DFT (r2SCAN) predicts that Sr$_6$Ga$_2$RuO$_{12}$ in C2/m, no. 12 has a n(Ga 4s) per atom summed over filled states of 0.5, a centre of gravity of the occupied Ga 4s states with respect to the top of the valence band of -5.91 eV, a n(Ga 4p) per atom summed over filled states of 0.7, a centre of gravity of the occupied Ga 4p states with respect to the top of the valence band of -3.56 eV, a n(Ru 4d) per atom summed over filled states of 5.5 and a centre of gravity of the occupied Ru 4d states with respect to the top of the valence band of -4.68 eV.
DFT (r2SCAN) gives MgNbAu$_2$ in P4/mmm, no. 123 a n(Nb 4d) per atom summed over filled states of 4.4, an occupied Nb 4d band center relative to the Fermi level of -2.18 eV, a n(Au 5d) per atom summed over filled states of 9.7 and an occupied Au 5d band center relative to the Fermi level of -5.18 eV.
r²SCAN+rVV10 gives CsCuCm$_2$S$_4$ in Cmcm, no. 63 a n(Cs 5p) per atom summed over filled states of 6.0, a centre of gravity of the occupied Cs 5p states with respect to the top of the valence band of -8.06 eV, a n(Cu 3d) per atom summed over filled states of 9.7, a centre of gravity of the occupied Cu 3d states with respect to the top of the valence band of -1.75 eV, an occupation number n_6d per Cm atom of 1.9 and an occupation number n_5f per Cm atom of 7.1.
DFT (r2SCAN) predicts that Ti$_2$IrPdGa$_2$ in P-6m2, no. 187 has a n(Ti 3d) per atom summed over filled states of 2.8, an occupied Ti 3d band center relative to the Fermi level of -2.02 eV, a n(Ir 5d) per atom summed over filled states of 8.0, an occupied Ir 5d band center relative to the Fermi level of -3.26 eV, a n(Pd 4d) per atom summed over filled states of 9.2 and an occupied Pd 4d band center relative to the Fermi level of -3.88 eV.
r²SCAN+rVV10 predicts that C2H8NO5P in P21/c has a n(O 2p) per atom summed over filled states of 4.9, a centre of gravity of the occupied O 2p states with respect to the top of the valence band of -2.73 eV, a n(N 2p) per atom summed over filled states of 4.2 and a centre of gravity of the occupied N 2p states with respect to the top of the valence band of -6.61 eV.
r²SCAN+U gives KCe$_2$Cl$_6$ in C2/c, no. 15 a n(Cl 3p) per atom summed over filled states of 5.5 and a centre of gravity of the occupied Cl 3p states with respect to the top of the valence band of -5.60 eV.
r²SCAN+U predicts that Ni2PdF6 in P42/mnm has a n(Ni 3d) per atom summed over filled states of 8.1, a centre of gravity of the occupied Ni 3d states with respect to the top of the valence band of -2.58 eV, a n(Pd 4d) per atom summed over filled states of 8.3, a centre of gravity of the occupied Pd 4d states with respect to the top of the valence band of -1.59 eV, a n(F 2p) per atom summed over filled states of 5.7 and a centre of gravity of the occupied F 2p states with respect to the top of the valence band of -4.12 eV.
r²SCAN+rVV10 predicts that CsLuMnS3 in Cmcm has a n(Cs 5p) per atom summed over filled states of 6.0, a centre of gravity of the occupied Cs 5p states with respect to the top of the valence band of -8.04 eV, a n(Lu 5d) per atom summed over filled states of 2.0, a n(Lu 4f) per atom summed over filled states of 14, a centre of gravity of the occupied Lu 4f states with respect to the top of the valence band of -4.11 eV and a n(Mn 3d) per atom summed over filled states of 5.4.
DFT (r2SCAN) gives LiSmEu$_2$O$_4$ in Pnma, no. 62 a n(Sm 5d) per atom summed over filled states of 1.4, an occupied Sm 5d band center relative to the Fermi level of -5.41 eV, a n(Eu 5d) per atom summed over filled states of 1.0, an occupied Eu 5d band center relative to the Fermi level of -5.06 eV, a n(Eu 4f) per atom summed over filled states of 6.9 and an occupied Eu 4f band center relative to the Fermi level of -0.28 eV.
r²SCAN+U gives Ca3YMn4O12 in Pm, no. 6 a n(Y 4d) per atom summed over filled states of 1.1, an occupied Y 4d band center relative to the Fermi level of -4.07 eV, a n(Mn 3d) per atom summed over filled states of 4.8, an occupied Mn 3d band center relative to the Fermi level of -4.82 eV, a n(O 2p) per atom summed over filled states of 5.1 and an occupied O 2p band center relative to the Fermi level of -3.59 eV.
DFT (r2SCAN) predicts that CaPt$_8$P$_2$ in C2/m, no. 12 has a n(Pt 5d) per atom summed over filled states of 9.0, an occupied Pt 5d band center relative to the Fermi level of -3.54 eV, a n(P 3p) per atom summed over filled states of 3.4 and an occupied P 3p band center relative to the Fermi level of -6.18 eV.
DFT (r2SCAN) gives BaPdSn$_2$Si in I4mm, no. 107 a n(Ba 5p) per atom summed over filled states of 6.0, an occupied Ba 5p band center relative to the Fermi level of -13.62 eV, a n(Pd 4d) per atom summed over filled states of 9.4, an occupied Pd 4d band center relative to the Fermi level of -3.50 eV, a n(Sn 5s) per atom summed over filled states of 1.6 and an occupied Sn 5s band center relative to the Fermi level of -7.07 eV.
DFT (r2SCAN) gives WIrB$_4$ in P-6m2, no. 187 a n(W 5d) per atom summed over filled states of 4.9, an occupied W 5d band center relative to the Fermi level of -3.41 eV, a n(Ir 5d) per atom summed over filled states of 7.6, an occupied Ir 5d band center relative to the Fermi level of -4.63 eV, a n(B 2p) per atom summed over filled states of 2.5 and an occupied B 2p band center relative to the Fermi level of -5.29 eV.
DFT (r2SCAN) gives LaPdPt$_4$ in F-43m, no. 216 a n(La 5d) per atom summed over filled states of 2.1, an occupied La 5d band center relative to the Fermi level of -3.18 eV, a n(La 4f) per atom summed over filled states of 0.2, an occupied La 4f band center relative to the Fermi level of -2.24 eV, a n(Pd 4d) per atom summed over filled states of 9.5 and an occupied Pd 4d band center relative to the Fermi level of -1.55 eV.
r²SCAN+rVV10 gives C$_{10}$H$_{12}$La$_2$O$_{16}$ in P2$_1$/c, no. 14 a n(La 5d) per atom summed over filled states of 1.1, a centre of gravity of the occupied La 5d states with respect to the top of the valence band of -3.78 eV, a n(La 4f) per atom summed over filled states of 0.2, a centre of gravity of the occupied La 4f states with respect to the top of the valence band of -2.37 eV, a n(H 1s) per atom summed over filled states of 0.6 and a centre of gravity of the occupied H 1s states with respect to the top of the valence band of -5.56 eV.
r²SCAN+rVV10 predicts that CaAuBi2 in P4/nmm has a n(Au 5d) per atom summed over filled states of 9.8, an occupied Au 5d band center relative to the Fermi level of -4.68 eV, a n(Bi 6s) per atom summed over filled states of 1.9, an occupied Bi 6s band center relative to the Fermi level of -11.01 eV, a n(Bi 6p) per atom summed over filled states of 3.7 and an occupied Bi 6p band center relative to the Fermi level of -2.69 eV.
r²SCAN+rVV10 predicts that CsLiCd2Cl6 in C2/c has a n(Cs 5p) per atom summed over filled states of 6.0, a centre of gravity of the occupied Cs 5p states with respect to the top of the valence band of -5.67 eV, a n(Cd 4d) per atom summed over filled states of 10, a centre of gravity of the occupied Cd 4d states with respect to the top of the valence band of -6.62 eV, a n(Cl 3p) per atom summed over filled states of 5.7 and a centre of gravity of the occupied Cl 3p states with respect to the top of the valence band of -1.14 eV.
DFT (r2SCAN) gives Ba$_8$Rh$_3$Ag$_2$ in C2/m, no. 12 a n(Ba 5p) per atom summed over filled states of 6.0, an occupied Ba 5p band center relative to the Fermi level of -13.90 eV, a n(Rh 4d) per atom summed over filled states of 9.1, an occupied Rh 4d band center relative to the Fermi level of -1.53 eV, a n(Ag 4d) per atom summed over filled states of 9.9 and an occupied Ag 4d band center relative to the Fermi level of -4.88 eV.
DFT (r2SCAN) predicts that PaOsPO in P4/nmm, no. 129 has a n(P 3p) per atom summed over filled states of 3.3, a centre of gravity of the occupied P 3p states with respect to the top of the valence band of -5.33 eV, a n(O 2p) per atom summed over filled states of 4.6 and a centre of gravity of the occupied O 2p states with respect to the top of the valence band of -6.10 eV.
DFT (r2SCAN) predicts that PdAu$_3$F$_9$ in Cc, no. 9 has a n(Pd 4d) per atom summed over filled states of 7.7, an occupied Pd 4d band center relative to the Fermi level of -4.22 eV, a n(Au 5d) per atom summed over filled states of 9.2, an occupied Au 5d band center relative to the Fermi level of -2.83 eV, a n(F 2p) per atom summed over filled states of 5.5 and an occupied F 2p band center relative to the Fermi level of -4.35 eV.
DFT (r2SCAN) predicts that LaYPdCu in Amm2, no. 38 has a n(Pd 4d) per atom summed over filled states of 9.2, an occupied Pd 4d band center relative to the Fermi level of -3.51 eV, a n(Cu 3d) per atom summed over filled states of 9.7 and an occupied Cu 3d band center relative to the Fermi level of -3.18 eV.
DFT (r2SCAN) predicts that Mg$_6$RhGa$_2$ in P-62m, no. 189 has a n(Rh 4d) per atom summed over filled states of 9.0, an occupied Rh 4d band center relative to the Fermi level of -2.13 eV, a n(Ga 4s) per atom summed over filled states of 1.7, an occupied Ga 4s band center relative to the Fermi level of -6.03 eV, a n(Ga 4p) per atom summed over filled states of 3.3 and an occupied Ga 4p band center relative to the Fermi level of -2.54 eV.
DFT (r2SCAN) gives La3OsO7 in Cmcm a n(O 2p) per atom summed over filled states of 4.8 and a centre of gravity of the occupied O 2p states with respect to the top of the valence band of -3.00 eV.
DFT (r2SCAN) gives La2RuIr3 in P63/mmc a n(Ir 5d) per atom summed over filled states of 7.9 and an occupied Ir 5d band center relative to the Fermi level of -2.72 eV.
DFT (r2SCAN) predicts that Ti4N in Pm-3m has a n(Ti 3d) per atom summed over filled states of 2.8, an occupied Ti 3d band center relative to the Fermi level of -1.26 eV, a n(N 2p) per atom summed over filled states of 4.2 and an occupied N 2p band center relative to the Fermi level of -4.94 eV.
DFT (r2SCAN) gives NbNi$_4$Pt in F-43m, no. 216 a n(Nb 4d) per atom summed over filled states of 4.3, an occupied Nb 4d band center relative to the Fermi level of -3.11 eV, a n(Ni 3d) per atom summed over filled states of 8.8, an occupied Ni 3d band center relative to the Fermi level of -2.14 eV, a n(Pt 5d) per atom summed over filled states of 9.0 and an occupied Pt 5d band center relative to the Fermi level of -3.66 eV.
DFT (r2SCAN) gives Na$_2$In$_2$B$_2$P$_4$O$_{16}$(OH)$_2$ in P2$_1$/c, no. 14 a n(In 5s) per atom summed over filled states of 0.5, a centre of gravity of the occupied In 5s states with respect to the top of the valence band of -5.95 eV, a n(In 5p) per atom summed over filled states of 0.7, a centre of gravity of the occupied In 5p states with respect to the top of the valence band of -4.31 eV, a n(H 1s) per atom summed over filled states of 0.3 and a centre of gravity of the occupied H 1s states with respect to the top of the valence band of -6.26 eV.
DFT (r2SCAN) gives Ta$_2$Nb$_3$Al in Cmmm, no. 65 a n(Ta 5d) per atom summed over filled states of 4.0, an occupied Ta 5d band center relative to the Fermi level of -1.66 eV, a n(Nb 4d) per atom summed over filled states of 4.3, an occupied Nb 4d band center relative to the Fermi level of -1.83 eV, a n(Al 3p) per atom summed over filled states of 2.3 and an occupied Al 3p band center relative to the Fermi level of -2.57 eV.
DFT (r2SCAN) predicts that Li2C2O4 in P21/c has a n(C 2p) per atom summed over filled states of 1.9, a centre of gravity of the occupied C 2p states with respect to the top of the valence band of -6.06 eV, a n(O 2p) per atom summed over filled states of 4.8 and a centre of gravity of the occupied O 2p states with respect to the top of the valence band of -2.96 eV.
DFT (r2SCAN) predicts that Sc$_2$InSe in R3m, no. 160 has a n(Sc 3d) per atom summed over filled states of 1.9, an occupied Sc 3d band center relative to the Fermi level of -2.11 eV, a n(In 5s) per atom summed over filled states of 1.3, an occupied In 5s band center relative to the Fermi level of -5.19 eV, a n(In 5p) per atom summed over filled states of 2.4 and an occupied In 5p band center relative to the Fermi level of -1.86 eV.
DFT (r2SCAN) gives Mg$_2$AgGa in P4/mmm, no. 123 a n(Ag 4d) per atom summed over filled states of 9.9, an occupied Ag 4d band center relative to the Fermi level of -5.51 eV, a n(Ga 4s) per atom summed over filled states of 1.6, an occupied Ga 4s band center relative to the Fermi level of -6.10 eV, a n(Ga 4p) per atom summed over filled states of 3.0 and an occupied Ga 4p band center relative to the Fermi level of -2.96 eV.
DFT (r2SCAN) gives Sc3NbRu4 in I4/mmm a n(Sc 3d) per atom summed over filled states of 1.8, an occupied Sc 3d band center relative to the Fermi level of -1.95 eV, a n(Nb 4d) per atom summed over filled states of 4.0, an occupied Nb 4d band center relative to the Fermi level of -2.66 eV, a n(Ru 4d) per atom summed over filled states of 7.5 and an occupied Ru 4d band center relative to the Fermi level of -2.03 eV.